rhombohedral LiGdSe2 (space group R-3m, #166), neutral vacant lithium site (Va_Li), 28-atom supercell by r²SCAN+D4 => total spin magnetic moment of the cell 48.07 μB, largest on-site spin moment 6.980 μB
monoclinic CoMoGe2 (space group P21, #4), (100)-oriented surface, slab thickness = 4.8 Å by PBEsol => γ_surf 1.53 J m⁻²
MnCoF4 (space group Cmmm), (100) surface, 6.7 Å film by r2SCAN (remark: not the ground state) => largest on-site spin moment 4.090 μB
monoclinic HfZrCoNi3Si4 (space group P2, #3) by LDA => electronic DOS in a window of about ±0.4 eV centered on the Fermi energy 0.612 states/eV per atom, near-EF spin polarization -1.66 %, largest on-site spin moment 0.405 μB
monoclinic Hg5S3Te2 (space group Cm, #8), neutral vacant mercury site (Va_Hg) (site 5 of 5), 30-atom supercell, elemental reference states by r²SCAN+SOC (remark: doubtful: it includes the strain energy of another functional's geometry) => formation enthalpy 1.37 eV
Ga3AlIn2Sb6 (space group Cm) by r2SCAN (remark: doubtful: the cells may differ in a second way, such as a distortion that only some of them made, so their differences needn't come from the stated change) => average distance between Al and its 5 nearest neighbours 2.825 Å
cubic Na3LiO2 (space group Pn-3m, #224) by PBEsol => volumetric mass density 2.328 g/cm3, mean NN distance 2.321 Å, unit-cell edge length a 5.359 Å, average distance between Na and its 4 nearest neighbours 2.321 Å, average distance between Li and its 4 nearest neighbours 2.321 Å
Hf2ZrTiO8 (space group I-42m), neutral O vacancy (4-fold site), 24-atom cell by HSE06 => calculated max. energy gap near EF 2.999 eV, calculated occupied-unoccupied gap 1.602 eV
InGaAl2O6 (space group R3) by LAK => average electron effective mass 0.34 m0
orthorhombic MgCd3O4 (space group Amm2, #38), (010)-oriented surface, slab thickness = 8.6 Å by PBEsol => IP 5.39 eV
cubic PaSO (space group F-43m, #216), nitrogen substituting for sulfur (N_S), 1 out of 8 by PBEsol => substitution energy -3.27 eV
FeCo2Ni2 (space group C2/m), (100) surface, 10.6 Å film by PBEsol => γ_surf 2.89 J m⁻²
orthorhombic WMoTe4 (space group Pmmn, #59) by rVV10 => calculated bandgap 0.76 eV
monoclinic Ga2Al2SiO8 (space group C2/m, #12), neutral vacant aluminum site (Va_Al), 26-atom supercell, elemental reference states by SevenNet-l3i5 (machine-learned potential) => formation enthalpy 12.03 eV
trigonal SrBaPbF6 (space group P3m1, #156) by PBE (remark: doubtful) => orientationally averaged effective hole mass (harmonic average) 5.148 m0
tetragonal PdAu (space group P4/nmm, #129), gallium substituting for palladium (Ga_Pd), 1 out of 16 by PET-MAD-S 1.6 (machine-learned potential) => substitution energy -1.69 eV